CdAlSbTe in Cc | HSE | calculated smallest direct gap: 1.75 eV
cubic Sr2CdWO6 | HSE | calculated smallest direct gap: 4.65 eV